First-principles data

PdBe₄Zn in P6₃mc, hexagonal
functional: r2SCAN meta-GGA
majority-minus-minority spin polarisation of the current: 0.0 %